DFT results

| compound | space group | system | functional | result |
|---|---|---|---|---|
| MoRu3 | No. 194 | - | MACE-MPA-0 (machine-learned potential) | formation energy per atom -0.06 eV atom⁻¹ |
| ordered Si0.375Ge0.625 | No. 25 | - | DFT-PBEsol | formation energy per atom 0.01 eV atom⁻¹ |
| TiRhAg2 | No. 139 | at 4.5 gigapascals | DFT-r2SCAN | minimum optical phonon frequency ω_min at the Γ point (imaginary modes negative) 74.57 cm^-1 |
| YHfRuAg | No. 99 | - | DFT-PBEsol | volume per atom 19.5 Å^3/atom |